formula, symmetry, functional, result
Bi₂Li, "P4/mmm, #123", DFT (r2SCAN), average volume per atom 27.3 A^3/atom
AuCs₂OH, "P2₁/m, #11", hybrid DFT (HSE06), theoretical direct band gap 3.25 eV